Computed values

Compound; Space group; System; Functional; Remark; Result
Ir(acac)3 adsorbed on Ir(211) precovered with 2.2 B per nm²; -; 1.82 nm² cell, acac: acetylacetonate; optB88-vdW//rev-vdW-DF2; the same calculation in rev-vdW-DF2 missed its lab check on clean surfaces; "ΔE_ads (negative for stable adsorption) -3.07 eV; weakening of adsorption relative to the clean surface (positive if weaker) 0.25 eV"
platinum dialuminide; Fm3̄m; C bound to the Pt vacancy; r²SCAN; "not checked against measurements; the lowest interstitial has a host atom off its site, which may take a high barrier to reach; in the undisturbed crystal it would dissolve less, bind to vacancies more strongly and perhaps move faster"; "log₁₀ cv for 50% C trapping at 100 °C (cv in vacancies per host atom) -30.3; log₁₀ cv for 50% C trapping at 400 °C (cv in vacancies per host atom) -16.7; log₁₀ cv for 50% C trapping at 800 °C (cv in vacancies per host atom) -10.4"
wurtzite AlN; P63mc; B on Al's site next to interstitial N, charge 0, spin 1/2, about Cs symmetry, nucleus: N with 1 B at 1.64 Å and 3 Al at 1.91 to 1.95 Å, 2.59 Å from the atom with the most spin, mean of 2 alike; DD-PBE0 on HSE06 geometries; -; "isotropic ¹⁴N hfcc 6.78 MHz; axial part b of the ¹⁴N hyperfine interaction (A∥ = a_iso + 2b) 1.40 MHz; ¹⁴N nuclear quadrupole coupling constant 1.46 MHz; Voronoi spin population of the atom 0.025 electrons"
HI adsorbed on the (0001) surface of Ru precovered with 3.1 Me-amd per nm²; -; 1.59 nm² cell, Me-amd: N,N'-dimethylacetamidinate; rev-vdW-DF2; -; "Bader charge on the adsorbate (net) 0.00 e; Δφ on adsorption 0.11 eV; highest-frequency harmonic mode of the adsorbate 2067 cm⁻¹"
alpha-alumina; -; Agᵢ, net spin 0 μB at charge +1 and 1 μB at charge 0; r²SCAN; "the same atoms are lower as another defect; one charge is never the lowest (negative U); such energies were too low in their lab check"; "vertical photoionization energy for electron emission from charge state 0 2.57 eV; vertical photoluminescence energy for hole capture at charge 0 4.58 eV"
polar Pca2_1 Hf₀.₅Zr₀.₅O₂(001) slab between the (110) faces of two tungsten electrodes shorted together; -; 8 cation planes thick, ordered alloy, bcc W strained to fit the film, abrupt single-domain model, polarization counted from cubic fluorite, with 1/6 O removed for each outermost cation at its top interface, at the top electrode; LDA on r2SCAN+rVV10 geometries; "the same calculation in r2SCAN+rVV10 missed its lab check; includes any change in the interface's bonding"; ferroelectric modulation of the electron barrier height (polarisation away from minus towards the electrode) -0.34 eV
magnesium aluminate spinel; -; Ag(Mg); HSE; -; photoluminescence linewidth at 300 K for recombination of a conduction-band electron with the defect in charge state 0 0.74 eV
amorphous In-Ga-Zn oxide (In:Ga:Zn = 1:3:2); -; 96 O atoms, defect-free, quenched sample 6; r2SCAN with semicore states; "such values missed their lab check; a learned potential made the glass"; "mean absolute ¹⁷O quadrupolar coupling constant C_Q over all sites 4.15 MHz; average absolute ¹⁷O NQCC (C_Q) across the 59 sites bonded to 3 metal cations 4.92 MHz; average absolute ¹⁷O NQCC (C_Q) across the 37 sites bonded to 4 metal cations 2.91 MHz"
OH-terminated α-cristobalite SiO₂(101) with 4.9 single Si-OH groups per nm²; -; band of the O-H stretch of hydrogen-bonded OH bonded to Hf and Si (one mode per cell) at the reacting site before the step O-HfCl3* + Me2NNH2 → O-HfCl2(NHNMe2)* + HCl (earlier: HfCl4 binds at O-H and loses Cl as HCl), 1.6 nm² cell; GGA-PBEsol; not checked against measurements; infrared intensity per cell for polarization perpendicular to the surface 2.2 km/mol
CCHCHCC adsorbed on the Rh (100) facet; -; -; r2SCAN+rVV10//rev-vdW-DF2; the same calculation in rev-vdW-DF2 missed its lab check; ΔEf [CH₄(g)/H₂(g) reference] 5.76 eV
the gas-phase dissociative ionization e⁻ + MoO2Cl2(thf) → MoO2Cl(thf) + Cl⁺ + 2 e⁻; -; thf: tetrahydrofuran; PBE0-D3(BJ)//ωB97X-D3(BJ); not checked against measurements; 0 K thermochemical threshold energy 16.34 eV
bare ZnS(110) (zinc-blende phase); -; "etch step *ZnCl + HCl(g) → *ZnCl-Cl + H (on 1 S) (HCl splitting its H-Cl bond; once the site has reacted with 1 HCl), 1.22 nm² cell"; rev-vdW-DF2//r2SCAN+rVV10; not checked against measurements; "reactant adsorption energy before reaction (negative means binding) -0.59 eV; reaction energy relative to the separated reactants -0.27 eV"